{"compound": "zircon-type hafnium silicate", "system": "interstitial Ta (Ta_{i}) diffusion, path: the lowest for long-range travel along one line, charge +2", "method": "DFT-PBEsol", "remark": "a rival form or path lies close; the supercell may bias an open shell's anisotropy; not checked against measurements", "slope of migration energy vs. tensile biaxial strain in the (001) plane [meV/%]": -115, "min. dE_m/dε over orientations (uniaxial stress ∥ [100], tensile ε > 0) [meV/%]": -57, "max. dE_m/dε over orientations (uniaxial stress ∥ [100], tensile ε > 0) [meV/%]": -52}